DFT results

MACE-MPA-0 (machine-learned potential) predicts that a neutral aluminum monovacancy (VAl) (next to 10 Al and 2 Mo) in Al₅Mo [R3̄c] (48-atom simulation cell, Mo-rich chemical potentials) has a formation energy of 0.9 eV.
SevenNet-0 (machine-learned potential) predicts that a neutral Co vacancy in Co2HfSi2 [I4/mmm] (under -1.5% of biaxial strain in the (001) plane (on the ordered crystal's own axes), 25-atom cell, from the pure elements) has a formation energy of 1.0 eV.
PBEsol predicts that a neutral zirconium monovacancy (VZr) (site 1 of 2) in C₄NbZr₃ [R3̄m] (32-atom supercell, referenced to the pure elements) has a formation energy of 8.5 eV.
PBEsol gives a neutral tantalum antisite on the niobium site (TaNb) in C₃NbTa₂ [P3̄m1] (24-atom supercell, referenced to the pure elements) a formation energy of 0.0 eV.
LDA gives a neutral arsenic monovacancy (VAs) in AsLi₆Sb [R3̄m] (32-atom supercell, referenced to the pure elements) a formation energy of 3.9 eV.
PET-OMat-S (machine-learned potential) gives a neutral copper interstitial defect (Cuᵢ) in zinc-blende InP (32-atom simulation cell, P-rich chemical potentials) a formation energy of 1.1 eV.
LDA gives a neutral Mo-on-P antisite in NiMoP2 [P63/mmc] (32-atom cell, from the pure elements) (remark: doubtful: it includes the strain energy of another functional's geometry) a formation energy of 3.6 eV.
PBE gives a neutral aluminum monovacancy (VAl) in AlZr₂ [I4/mcm] (24-atom simulation cell, Al-rich chemical potentials) a formation energy of 2.2 eV.
PET-OMat-S (machine-learned potential) predicts that a neutral hydrogen interstitial defect (Hᵢ) in gamma-CMo [P6̄m2] (36-atom supercell, referenced to the pure elements) has a formation energy of 1.0 eV.
PBE+D3(BJ) gives a neutral silicon monovacancy (VSi) (next to 2 C) in C₄GeSi₅ [Cm] (30-atom supercell, referenced to the pure elements) (remark: doubtful: it includes the strain energy of another functional's geometry) a formation energy of 0.9 eV.
PBE predicts that a neutral tin antisite on the hafnium site (SnHf) (4-fold site) in Hf₂O₈SiSn [I4̄m2] (48-atom supercell, referenced to the pure elements) (remark: doubtful) has a formation energy of 6.0 eV.
MACE-MPA-0 (machine-learned potential) predicts that a neutral niobium antisite on the tantalum site (NbTa) in N₂NbTa [P6̄m2] (36-atom supercell, referenced to the pure elements) has a formation energy of 0.0 eV.
r2SCAN gives a neutral oxygen interstitial defect (Oᵢ) in hexagonal B₂Ti (24-atom simulation cell, B-rich chemical potentials) a formation energy of 2.6 eV.
PET-OMat-S (machine-learned potential) gives a neutral native arsenic interstitial (Asᵢ) in Al₆As₅Sb [P3m1] (36-atom supercell, referenced to the pure elements) a formation energy of 2.6 eV.
LDA predicts that a neutral zinc monovacancy (VZn) (7-fold site) in As₄NaScZn₄ [P1̄] (30-atom supercell, referenced to the pure elements) (remark: doubtful: it includes the strain energy of another functional's geometry) has a formation energy of 1.4 eV.
optB88-vdW gives a neutral aluminum monovacancy (VAl) (site 1 of 3) in Al₅Ni [Cmmm] (36-atom simulation cell, Al-rich chemical potentials) (remark: doubtful: it includes the strain energy of another functional's geometry) a formation energy of 0.2 eV.